TiZnIn₂ in P4/mmm, constrained to the ScZnIn₂ lattice by WC (remark: doubtful) => average electron speed at the Fermi level 5.025 10⁵ m/s
Rh2PtNiAl4 in R-3m by BEEF-vdW => average volume per atom 13.6 Å3/atom
ZrRu₂In in Cmmm by PBEsol+DMFT => maximum PM-phase persistent d-shell moment 0.047 μB, largest instantaneous d-shell moment m_inst 1.461 μB, QP mass enhancement 1.120
Heusler MgNi₂In in Fm3̄m by PBEsol => average volume per atom 14.2 Å3/atom
Ti₂GaN in R3̄m, at 5 GPa by r2SCAN => lowest optical-branch frequency at the BZ center (negative for an imaginary mode) 141.6 cm^-1
HfWN in P31m by PBEsol (remark: without LO-TO splitting) => highest-frequency Γ mode without LO–TO splitting 639 cm^-1
SnGe in P-6m2, -3% uniaxial strain along [0001] by GFN1-xTB (tight binding) => average volume per atom 28.0 Å3/atom
Sr₄N₂HCl in R3̄m by HSE06 (remark: without LO-TO splitting) => highest-frequency Γ mode without LO–TO splitting 774 cm^-1
barium aluminum tantalate in Fm3̄m by TASK => average electron effective mass 0.98 m_e
lithium indium telluride in P3̄m1 by PBEsol => elastic constant C44 11.04 GPa, polycrystalline Poisson's ratio ν (Hill average) 0.316, longitudinal wave velocity of the polycrystalline aggregate 3.056 km s⁻¹, aggregate shear-wave velocity VS 1.584 km s⁻¹, Debye temperature from elastic constants 177.8 K
TiPtSi in F-43m by PBEsol+DMFT => maximum PM-phase persistent d-shell moment 0.055 μB, largest instantaneous d-shell moment m_inst 1.573 μB
Ta₂MoIr in Fm3̄m by r2SCAN (remark: without LO-TO splitting) => highest-frequency Γ mode without LO–TO splitting 233 cm^-1